At the r2SCAN+rVV10 level, Ni(111) on SrO(110) (rock salt structure) (remark: this method failed a lab check: a work of adhesion's change between two substrates) shows an ideal work of separation (W_sep) of 1.52 J/m², a work of adhesion Wad (at most 2γ_metal) of 1.52 J/m² and a wetting angle θ of 113 deg.

At the r2SCAN+rVV10 level, tetragonal MgSiAs₂(100) with a rhombohedral B₆P(01-12) overlayer shows a separation work of 2.72 J/m², a minimum interfacial distance of 2.03 angstrom and a dipole potential step across the interface of 0.42 eV.